formula; symmetry; case; method; remark; result
trigonal C₃N₃Ti₄V₂; #156; -; DFT-r2SCAN; -; DOS near EF (about ±0.4 eV) 0.429 states/eV per atom
Ti4GeN2; Cmcm; Sn substituting for Ti (14-fold site), 1 in 24; DFT-PBEsol; -; DOS near EF (about ±0.4 eV) 0.507 states/eV per atom
CeCd3; I4/mmm; -; DFT (LDA); -; "DOS near EF (about ±0.4 eV) 2.475 states/eV per atom; spin polarization near the Fermi level 54.60 %; largest local magnetic moment (spin contribution) 0.706 μ_B"
ZrMoS4; P-3m1; -; DFT (LDA); -; DOS near EF (about ±0.4 eV) 0.247 states/eV per atom
HfZr2Cu; P4/mmm; Ta substituting for Hf, 1 in 8; r²SCAN+D3(BJ)-ATM; -; DOS near EF (about ±0.4 eV) 0.840 states/eV per atom
rhombohedral Al₈C₃N₄; #166; substitutional manganese impurity at the aluminum site (Mn_Al) (next to 1 C and 3 N), 1 of 24 replaced; DFT-r2SCAN; -; "DOS near EF (about ±0.4 eV) 0.108 states/eV per atom; spin polarization near the Fermi level 44.78 %; largest local magnetic moment (spin contribution) 3.460 μ_B"
orthorhombic AlCa₅Zn₂; #69; -; r²SCAN+SOC; -; DOS near EF (about ±0.4 eV) 0.746 states/eV per atom
monoclinic Ir₂Mg₂Si; #12; -; OFR2; -; DOS near EF (about ±0.4 eV) 0.422 states/eV per atom
cubic Mo₂NbTi; #225; -; DFT-PBEsol; -; DOS near EF (about ±0.4 eV) 1.119 states/eV per atom
hexagonal ordered Ta₀.₅Nb₀.₅C; #187; substitutional tin impurity at the niobium site (Sn_Nb), 1 of 8 replaced; r²SCAN+rVV10; doubtful; DOS near EF (about ±0.4 eV) 0.332 states/eV per atom
tetragonal Al₂CaCu₂; #139; -; vdW-DF2; -; DOS near EF (about ±0.4 eV) 0.477 states/eV per atom
hexagonal C₂SZr₃; #194; substitutional nitrogen impurity at the carbon site (N_C), 1 of 16 replaced; DFT-r2SCAN; -; DOS near EF (about ±0.4 eV) 0.243 states/eV per atom
trigonal AgAl₈CuW₂; #149; neutral vacant tungsten site (Va_W) (next to 9 Al and 3 Cu), simulation box of 36 atoms; r²SCAN+SOC; -; DOS near EF (about ±0.4 eV) 0.447 states/eV per atom
In10Sn4Bi; I4/m; neutral Bi interstitial, 30-atom cell; BEEF-vdW; -; DOS near EF (about ±0.4 eV) 0.492 states/eV per atom
trigonal PbPd₉Sn₂; #164; -; DFT-HSE06; -; DOS near EF (about ±0.4 eV) 0.219 states/eV per atom
triclinic Ge₄SiSn; #1; neutral antisite tin on the germanium sublattice (Sn_Ge) (site 3 of 8), simulation box of 24 atoms; DFT (LDA); -; DOS near EF (about ±0.4 eV) 0.063 states/eV per atom
orthorhombic AlNiSc₂; #25; -; DFT-HSE06; -; DOS near EF (about ±0.4 eV) 0.390 states/eV per atom
ZrTa2Ru4Ga; C2/m; -; r²SCAN+rVV10; -; DOS near EF (about ±0.4 eV) 0.579 states/eV per atom
tetragonal ordered TiNiCuIn₀.₅Al₀.₅; #115; neutral vacant titanium site (Va_Ti) (8-fold site), simulation box of 32 atoms; DFT-HSE06; -; DOS near EF (about ±0.4 eV) 0.405 states/eV per atom
tetragonal AlFe₃; #139; substitutional lead impurity at the aluminum site (Pb_Al), 1 of 8 replaced; DFT-PBEsol; -; "DOS near EF (about ±0.4 eV) 0.956 states/eV per atom; spin polarization near the Fermi level -30.55 %; total spin moment per cell 47.38 μ_B; largest local magnetic moment (spin contribution) 2.448 μ_B"
PdAu2Zn5; C2/m; Pt substituting for Pd, 1 in 4; HISS; -; DOS near EF (about ±0.4 eV) 0.188 states/eV per atom
cubic ordered Ta₀.₂₅Nb₀.₇₅Rh₃; #229; -; DFT-PBEsol; -; "DOS near EF (about ±0.4 eV) 0.614 states/eV per atom; enthalpy of mixing ΔH_mix from the Pm3̄m end members TaRh₃ and NbRh₃ 0.455 meV per atom"
tetragonal AgCl₃Cs; #139; neutral carbon interstitial defect (Cᵢ), simulation box of 40 atoms; v2-sregTM; -; DOS near EF (about ±0.4 eV) 0.253 states/eV per atom
orthorhombic Ag₂Au; #71; substitutional palladium impurity at the gold site (Pd_Au), 1 of 9 replaced; DFT-PBEsol; doubtful; DOS near EF (about ±0.4 eV) 0.239 states/eV per atom